DFT results

1. Co3MnN4 (I-42m, no. 121): r2SCAN with spin–orbit coupling orbital contribution to the Mn magnetic moment with spins oriented along the c axis -0.009 μ_B, Mn orbital moment for magnetization along the a axis -0.003 μ_B
2. Ag2Hg7P8I6 (C2/m, no. 12): r2SCAN+rVV10 mean energy of the filled iodine 5p states measured from the valence band edge -2.16 eV
3. BiZrO4 (Cmmm, no. 65): r²SCAN number of electrons in occupied 2p states per O atom 4.9, centroid of the occupied O 2p PDOS (EF = 0) -3.64 eV
4. Ir2Cd3H12 (P1): r²SCAN average net Bader charge per Ir atom 0.06 e, average net Bader charge per Cd atom 0.97 e, average net Bader charge per H atom -0.25 e
5. Li3ReH8 (Cm): r²SCAN electron mass in a direction 9° away from the perpendicular to the b–c plane 0.64 m₀, b-axis electron effective mass 0.81 m₀, me* at 9° from c 7.7 m₀
6. Hf2CoRh (P4/mmm, no. 123): r²SCAN N(EF) 0.54 per eV per atom
7. AlNpO3 (R-3c, no. 167): r2SCAN+U number of electrons in occupied 2p states per O atom 5.0, mean energy of the filled oxygen 2p states measured from the valence band edge -4.60 eV
8. C9H6N2O2S (P-1, no. 2): r2SCAN+rVV10 E(VB) − E(VB−1) 0.01 eV
9. La3Sn2O (Pnma, no. 62): r²SCAN nearest-neighbour La–O distance 2.37 Å, nearest-neighbour La–Sn distance 3.26 Å
10. K2PuTa2O7 (I4/mmm, no. 139): r²SCAN DOS at the Fermi level (SOC included) 0.33 per eV per atom
11. Ba2LaF8 (I4/mmm, no. 139): r²SCAN Js 0.069 T, spin polarization at EF -100 %
12. LiSc2SbO6 (R3, no. 146): r²SCAN computed smallest direct band-gap energy Eg,dir 4.61 eV, computed band gap with SOC 4.54 eV